Formula	Symmetry	Method	Remark	Calculated band gap [eV]
CaSn4Se5	R-3m	r²SCAN	doubtful: the gap is so narrow that the bands may be crossed or inverted	0.13
Cu3Cd2AsO6	No. 12	r²SCAN	-	0.42